At the rev-vdW-DF2 level, the reaction Co(acac)* → Co* + acac* on Al/Co-terminated CoAl(110) (acac: acetylacetonate) (remark: DFT didn't follow the whole path) shows a cobalt-oxygen distance in the activated complex (bond being broken) of 2.41 Å, a rigid-slab imaginary frequency at the first-order saddle point, given as a positive number of 65 1/cm, a net adsorbate charge at the transition state from Bader analysis of -1.44 e and a ZPE correction to the forward barrier of -0.01 eV.